First-principles data

Task: estimate the PBEsol on HSE06 geometries result for the N-N pair (NO–NO) in cubic In2O3 (charge +2, spin 1, about C2 symmetry, nucleus: In with 5 O at 2.11 to 2.20 Å and 1 N at 2.47 Å, 2.47 Å from the atom with the most spin, mean of 2 alike) (remark: the isotropic part lacks core polarization).
Answer: A_iso(¹¹⁵In) 104 MHz and b(¹¹⁵In) (A∥ = a + 2b) 9.98 MHz